Q: What does r2SCAN give for orthorhombic Pd$_5$Sc (Cmmm)?
A: The elastic stiffness constant C$_{11}$ is 213 GPa, the elastic stiffness constant C$_{12}$ is 141 GPa, the elastic stiffness constant C$_{13}$ is 144 GPa, the elastic stiffness constant C$_{22}$ is 214 GPa, the elastic stiffness constant C$_{23}$ is 147 GPa and the elastic stiffness constant C$_{33}$ is 209 GPa.

Task: estimate the r2SCAN result for hexagonal Sn$_2$PdMg$_6$ (P$\bar{6}$2m).
Answer: elastic stiffness constant C$_{11}$ 103 GPa, elastic stiffness constant C$_{12}$ 35.0 GPa, elastic stiffness constant C$_{13}$ 36.0 GPa, elastic stiffness constant C$_{33}$ 64.1 GPa and elastic stiffness constant C$_{44}$ 16.6 GPa